DFT results

isolated slab with 6 metal-atom layers built from bulk ferroelectric Pca21 HfO$_{2}$ in the (111) orientation, polar c axis, 1×2 cell, 2 OH⁻ on the P+ face and 2 H⁺ on the P− face, 2 Y_Hf + 1 V_O per 90 Å² cell, Y in the outermost cation layer of the P− face
functional: PBEsol on r2SCAN+rVV10 geometries
remark: not checked against measurements
solution energy relative to bixbyite Y$_{2}$O$_{3}$ and monoclinic HfO$_{2}$: -0.643 eV per Y